DFT results

beta-WP2, (100) facet, 6.3 Å film | DFT (r2SCAN) | mean nearest-neighbour distance: 2.260 Å | separation of the film's two opposite outermost atomic planes: 5.222 Å | shortest interatomic distance: 2.163 Å
Mn2TiS4 [C2/m], (110) surface, 9.4 Å film | DFT (PBEsol) | mean nearest-neighbour distance: 2.273 Å | separation of the film's two opposite outermost atomic planes: 8.708 Å | shortest interatomic distance: 2.205 Å
ZrAuGa [F-43m], (110) facet, 13.2 Å film | DFT (r2SCAN) | mean nearest-neighbour distance: 2.670 Å | separation of the film's two opposite outermost atomic planes: 11.11 Å | shortest interatomic distance: 2.607 Å
ordered Cd0.25Hg0.25Zn0.5Te [Cm], (010) facet, 4.4 Å film | hybrid DFT (HSE06) | mean nearest-neighbour distance: 2.628 Å | separation of the film's two opposite outermost atomic planes: 3.156 Å | shortest interatomic distance: 2.581 Å
Nb6WMo5 [Immm], (001) facet, 13.6 Å film | DFT (r2SCAN) | mean nearest-neighbour distance: 2.748 Å | separation of the film's two opposite outermost atomic planes: 11.30 Å | shortest interatomic distance: 2.725 Å
MgAg8In2 [C2/m], (100) facet, 14.3 Å film | DFT (r2SCAN) | mean nearest-neighbour distance: 2.863 Å | separation of the film's two opposite outermost atomic planes: 13.52 Å | shortest interatomic distance: 2.848 Å
SrZnBiSb [I4/mmm], (100) surface, 4.5 Å film | DFT (r2SCAN) | mean nearest-neighbour distance: 2.947 Å | separation of the film's two opposite outermost atomic planes: 7.725 Å | shortest interatomic distance: 2.677 Å
RhCo [P4mm], (110) facet, 7.4 Å film | DFT (PBEsol) | mean nearest-neighbour distance: 2.432 Å | separation of the film's two opposite outermost atomic planes: 5.571 Å | shortest interatomic distance: 2.309 Å